AuScSi in F-43m was studied in MACE-MPA-0 (machine-learned potential), where its ΔEf equals -0.63 eV atom⁻¹.

Sr2Ca2Mg2P2BiSb in Cm was studied in HSE, where its ΔEf equals -1.08 eV atom⁻¹.

AuGaZr2 in Cmmm was studied in rev-vdW-DF2 (remark: doubtful: it includes the strain energy of another functional's geometry), where its ΔEf equals -0.57 eV atom⁻¹.

WTaNbRu3 in P4mm was studied in PBEsol+SOC (remark: doubtful: it includes the strain energy of another functional's geometry), where its ΔEf equals -0.06 eV atom⁻¹.

Au4MoRu4Ta3 in Imm2 was studied in HSE, where its ΔEf equals -0.14 eV atom⁻¹.

AlBiSe2 in C2/c was studied in r²SCAN, where its ΔEf equals -0.67 eV atom⁻¹.

Within r²SCAN, ruthenium monoboride in Immm is found to have a ΔEf of -0.35 eV atom⁻¹.

Within r2SCAN+SOC, NbTiC2 in Pmmn is found to have a ΔEf of -0.90 eV atom⁻¹.